First-principles data

Within PET-OMAD-S (machine-learned potential), Ba2LaCu3O7 [Pmmm] (at 2.5 GPa) is found to have a volume of 13 Å³/atom.

GaAl3PAs3 [Pm] (on the lattice of InAl3PAs3) was studied in mBJ, where its calculated smallest direct gap equals 1.871 eV.